SnPb3S8 [R-3] by PET-OMat-S (machine-learned potential) -> E_f -0.27 eV/atom
trigonal GaAl2P3 [P3m1, trigonal], 2 GPa by r²SCAN -> theoretical bandgap energy 1.83 eV
rhombohedral CdPbF6 [R-3, rhombohedral] by DFT-LDA -> E_f -2.13 eV/atom
CoSc3N [Pm-3m] by GGA-PBEsol -> stiffness matrix element C44 59.40 GPa, largest local magnetic moment (spin contribution) 0.408 μ_B, Poisson's ratio (Hill) 0.335, isotropic aggregate V_P 6.282 km/s, transverse sound velocity v_t of the polycrystalline aggregate 3.127 km/s, elastic Debye temperature θ_D 417.0 K
orthorhombic Li3RhO4 [Cmmm, orthorhombic], -2% equibiaxial strain in (010) by revPBE0 -> theoretical bandgap energy 2.88 eV
orthorhombic Nb5Pb [Cmmm, orthorhombic] by r²SCAN -> average DOS within approximately ±0.2 eV of the Fermi level 0.789 states/eV per atom, G_VRH 55.38 GPa, modulus of elasticity (Hill average) 149.3 GPa, Poisson's ratio (Hill) 0.348, isotropic aggregate V_P 4.915 km/s, transverse sound velocity v_t of the polycrystalline aggregate 2.371 km/s
rhombohedral VN2S6 [R3, rhombohedral], +2.25% equibiaxial strain in (0001) by r²SCAN+D3(BJ) -> cell volume per atom 17.9 Å3/atom
trigonal MgBeAsH [P3m1, trigonal], at the lattice parameters of MgBePH by HSE (remark: without LO-TO splitting) -> maximum zone-center phonon frequency (no LO-TO splitting) 1611 cm⁻¹
Zn2ScIn3O8 [R-3m] by SG4 -> CBM effective mass 0.23 m_0
orthorhombic Eu2Pd4AsP3 [Amm2, orthorhombic] by HSE -> E_f -0.98 eV/atom
trigonal Zn3Se2Te [P3m1, trigonal] by optPBE-vdW -> K_0 49 GPa
InAl3P3As [Pmm2], at 1.5 GPa by MN15 -> theoretical bandgap energy 3.17 eV
tetragonal AgCuMgSnTe4 [I-4, tetragonal], uniaxially strained by +1% along [001] by HSE -> theoretical lowest direct bandgap 0.882 eV, E(ε) − E(0) 0.277 meV atom⁻¹, uniaxial stress (tension positive) 0.273 GPa
B2 VRu [Pm-3m], +1.5% uniaxial strain along [111] by PET-OMAD-S (machine-learned potential) -> E(ε) − E(0) 2.271 meV atom⁻¹, uniaxial stress (tension positive) 3.724 GPa
monoclinic CuAgGa2Br8 [C2, monoclinic] by r²SCAN+D4 -> E_f -0.95 eV/atom
hexagonal ZnP2 [P63/mmc, hexagonal] by GGA-PBEsol (remark: doubtful) -> average DOS within approximately ±0.2 eV of the Fermi level 0.338 states/eV per atom